Task: estimate the HSEsol result for a (11-20)-oriented trigonal KLi2LuSb2 surface (P-3m1) (t_film = 11.5 Å).
Answer: CBM depth below vacuum 2.68 eV